| compound | space group | theory | result |
|---|---|---|---|
| Ce1 Cu2 O2 Se2 Y1 | No. 99 | r2SCAN | nearest-neighbour Y–O distance 2.25 Å; nearest-neighbour Ce–O distance 2.34 Å; nearest-neighbour Cu–Se distance 2.50 Å |
| yttrium tantalum carbide (Y₅Ta₂C₇) | No. 65 | r2SCAN | dNN(C–C) 1.35 Å; nearest-neighbour Ta–C distance 2.14 Å; nearest-neighbour Y–C distance 2.45 Å |
| Sr-Ag-Zn compound Sr₅AgZn₂ | No. 140 | r2SCAN | dNN(Zn–Zn) 2.52 Å; nearest-neighbour Sr–Zn distance 3.34 Å; nearest-neighbour Sr–Ag distance 3.51 Å |
| calcium bismuth arsenide (Ca₅Bi₂As) | No. 62 | r2SCAN+rVV10 | nearest-neighbour Ca–As distance 2.93 Å; nearest-neighbour Ca–Bi distance 3.24 Å |
| NH4CoCl3 | P1 | r2SCAN+U+rVV10 | nearest-neighbour N–H distance 1.02 Å; nearest-neighbour H–Cl distance 2.31 Å; nearest-neighbour Co–Cl distance 2.43 Å |
| potassium copper palladium fluoride (K₄Cu₃PdF₁₂) | No. 131 | r2SCAN+U | nearest-neighbour Cu–F distance 1.89 Å; nearest-neighbour Pd–F distance 2.07 Å; nearest-neighbour K–F distance 2.86 Å |
| strontium tin arsenide (Sr₅Sn₂As) | No. 140 | r2SCAN | dNN(Sn–Sn) 2.94 Å; nearest-neighbour Sr–Sn distance 3.38 Å; nearest-neighbour Sr–As distance 3.53 Å |
| Fe-Ga compound Fe₃Ga₂ | No. 12 | r2SCAN | dNN(Fe–Fe) 2.46 Å; nearest-neighbour Fe–Ga distance 2.52 Å |
| CrNi3Rh2 | C2/m | r2SCAN | dNN(Ni–Ni) 2.50 Å; nearest-neighbour Cr–Ni distance 2.52 Å; nearest-neighbour Ni–Rh distance 2.53 Å |
| Ca5 F2 N4 Nb1 | No. 38 | r2SCAN | nearest-neighbour Nb–N distance 1.95 Å; nearest-neighbour Ca–N distance 2.27 Å; nearest-neighbour Ca–F distance 2.36 Å |
| Ba2ZnGa | R3m | r2SCAN+rVV10 | nearest-neighbour Zn–Ga distance 2.63 Å; nearest-neighbour Ba–Ga distance 3.42 Å; nearest-neighbour Ba–Zn distance 3.43 Å |